Calculated properties

1. 4H-SiC [P63mc], Ta on Si's site, 4H polytype, charge 0, spin 1/2, on the quasi-cubic site of Si, about C1 symmetry, nucleus: Ta with 5 C at 2.02 to 2.92 Å, part of the defect and with the most spin: PBEsol on HSE06 geometries (remark: not fully relaxed) net spin on the atom (in its Voronoi cell) 0.466 electrons
2. ferroelectric orthorhombic hafnium dioxide, (V_O–Al_Hf) defect complex, charge +2, spin 1/2, on the O site with 4 Hf at a mean 2.18 Å, about C1 symmetry, nucleus: Hf with 7 O at 2.04 to 2.50 Å, 2.5 Å from the atom with the most spin: DD-PBE0 on HSE06 geometries (remark: the electron may be partly the host's own) net spin on the atom (in its Voronoi cell) -0.005 electrons
3. hexagonal lanthanum(III) oxide [P3̄m1], Zn_La center, charge 0, spin 1/2, about Cs symmetry, nucleus: La with 7 O at 2.32 to 2.84 Å, 5.28 Å from the atom with the most spin, mean of 2 alike: r2SCAN on HSE06 geometries (remark: a lower, rearranged state exists) net spin on the atom (in its Voronoi cell) 0.001 electrons
4. ordered Hf₀.₅Zr₀.₅O₂ [Pc], (V_O–N_O) defect complex, polar orthorhombic phase, Hf and Zr in alternate (001) planes, charge 0, spin 1/2, on the O site with 1 Hf and 2 Zr at a mean 2.11 Å and the O site with 2 Hf and 2 Zr at a mean 2.19 Å, about C1 symmetry, nucleus: Hf with 6 O at 2.06 to 2.27 Å and 1 N at 2.15 Å, 6.39 Å from the atom with the most spin: DD-PBE0 on HSE06 geometries net spin on the atom (in its Voronoi cell) 0.010 electrons
5. β-trisilicon tetranitride, Rhᵢ center, charge +2, spin 1/2, about Ci symmetry, nucleus: Si with 4 N at 1.72 to 1.80 Å, 3.45 Å from the atom with the most spin, mean of 2 alike: HSE06 net spin on the atom (in its Voronoi cell) 0.000 electrons
6. rutile tin(IV) oxide [P4₂/mnm], Au_Sn center, charge -1, spin 1, about D2h symmetry, nucleus: Sn with 6 O at 2.02 to 2.08 Å, 3.2 Å from the atom with the most spin, mean of 2 alike: HSE06 (remark: the ground state is unsure) net spin on the atom (in its Voronoi cell) 0.002 electrons, net s spin on the atom (in its PAW sphere) -0.003 electrons, net p spin on the atom (in its PAW sphere) 0.002 electrons, net d spin on the atom (in its PAW sphere) 0.001 electrons, net f spin on the atom (in its PAW sphere) 0.001 electrons
7. zinc blende gallium monophosphide [F4̄3m], Cu_Ga center, charge 0, spin 1, about C3v symmetry, nucleus: P with 1 Cu at 2.31 Å and 3 Ga at 2.34 to 2.37 Å, 2.31 Å from the atom with the most spin, mean of 3 alike: r2SCAN on HSE06 geometries (remark: sensitive to the k-mesh) net spin on the atom (in its Voronoi cell) 0.217 electrons
8. alpha-aluminium oxide [R3̄c], (Zr_Al–Hf_Al) defect complex, charge -1, spin 1/2, about C1 symmetry, nucleus: Zr with 6 O at 2.08 to 2.23 Å, part of the defect and with the most spin: r2SCAN on HSE06 geometries net spin on the atom (in its Voronoi cell) 0.379 electrons
9. diamond cubic elemental silicon, (Pt_Si–Bi_Si) defect complex, charge 0, spin 1/2, about Cs symmetry, nucleus: Si with 3 Si at 2.32 to 2.35 Å and 1 Pt at 2.33 Å, 2.33 Å from the atom with the most spin: r2SCAN on HSE06 geometries (remark: the ground state is unsure) net spin on the atom (in its Voronoi cell) 0.059 electrons
10. sinoite (disilicon dinitride oxide), (P_Si–B_Si) defect complex, charge -1, spin 1/2, about C1 symmetry, nucleus: P with 1 O at 1.65 Å and 3 N at 1.68 to 1.74 Å, part of the defect and with the most spin: DD-PBE0 on HSE06 geometries (remark: this charge is never the stable one) net spin on the atom (in its Voronoi cell) 0.419 electrons
11. zinc blende gallium monoarsenide, (V_As–C_As) defect complex, charge +1, spin 1/2, about Cs symmetry, nucleus: Ga with 4 As at 2.45 to 2.47 Å, 3.99 Å from the atom with the most spin: HSE06 (remark: this charge is never the stable one) net spin on the atom (in its Voronoi cell) 0.015 electrons, net s spin on the atom (in its PAW sphere) 0.003 electrons, net p spin on the atom (in its PAW sphere) 0.008 electrons, net d spin on the atom (in its PAW sphere) 0.002 electrons
12. zinc blende Si₀.₅Ge₀.₅ [F4̄3m], Ni_Si center, an ordered alloy, charge +1, spin 1/2, about C3v symmetry, nucleus: Ge with 1 Ni at 2.31 Å and 3 Si at 2.41 Å, 2.31 Å from the atom with the most spin: PBEsol on HSE06 geometries (remark: sensitive to the k-mesh) net spin on the atom (in its Voronoi cell) 0.137 electrons
13. wurtzite GaN [P63mc], Li on Ga's site next to Sc on Ga's site, charge -1, spin 1/2, about C1 symmetry, nucleus: Sc with 4 N at 1.99 to 2.11 Å, part of the defect, 4.65 Å from the atom with the most spin: HSE06 net spin on the atom (in its Voronoi cell) 0.002 electrons, net p spin on the atom (in its PAW sphere) 0.001 electrons, net d spin on the atom (in its PAW sphere) 0.001 electrons
14. wurtzite aluminium nitride, (V_Al–Zr_Al) defect complex, charge -1, spin 1/2, about C1 symmetry, nucleus: Al with 4 N at 1.87 to 1.90 Å, 1.87 Å from the atom with the most spin: PBEsol on HSE06 geometries net spin on the atom (in its Voronoi cell) 0.001 electrons
15. diamond-cubic germanium, (V_Ge–Bi_Ge) defect complex, at the measured lattice, charge -2, spin 1/2, about Cs symmetry, nucleus: Ge with 4 Ge at 2.45 to 2.46 Å, 4.24 Å from the atom with the most spin, mean of 2 alike: DD-PBE0 on HSE06 geometries (remark: probably depends on the cell's size; sensitive to the k-mesh) net spin on the atom (in its Voronoi cell) 0.017 electrons
16. monoclinic ZrO2 [P21/c], Cl on O's site next to Ta on Zr's site, charge +1, spin 1/2, on the O site with 3 Zr at a mean 2.09 Å, about C1 symmetry, nucleus: Zr with 7 O at 2.05 to 2.26 Å, 3.49 Å from the atom with the most spin: DD-PBE0 on HSE06 geometries net spin on the atom (in its Voronoi cell) 0.009 electrons
17. C (carbon) [Fd3̄m], Fe_C center, charge -1, spin 1/2, about C3v symmetry, nucleus: C with 4 C at 1.54 to 1.55 Å, 3.04 Å from the atom with the most spin, mean of 3 alike: r2SCAN on HSE06 geometries net spin on the atom (in its Voronoi cell) 0.002 electrons
18. HfSiO4 [I41/amd], Ti on Hf's site next to interstitial H, charge 0, spin 1/2, about C1 symmetry, nucleus: O with 1 Si at 1.62 Å, 1 Hf at 2.11 Å and 1 Ti at 2.17 Å, 2.17 Å from the atom with the most spin: r2SCAN on HSE06 geometries net spin on the atom (in its Voronoi cell) -0.002 electrons
19. zircon-type ZrSiO₄, (N_O–La_Zr) defect complex, charge 0, spin 1, about Cs symmetry, nucleus: La with 7 O at 2.30 to 2.47 Å and 1 N at 2.67 Å, part of the defect, 2.67 Å from the atom with the most spin: DD-PBE0 on HSE06 geometries (remark: the ground state is unsure) net spin on the atom (in its Voronoi cell) 0.024 electrons